Computed values

crystal, space group, case, theory, result
ZrNb7, R-3m, (11-23) surface, r2SCAN, work function 3.91 eV
GaAl3Te6, P1, -, "r2SCAN+rVV10 with independent particles and HSE06's gap, at long wavelengths", long-wave birefringence by independent particles 0.090; long-wave refractive index by independent particles 2.77
LuBeCrO4, Pnma, -, r2SCAN, net magnetic moment 0.00 μB per atom
Th4CSe3, R-3m, -, r2SCAN, formation energy -1.47 eV per atom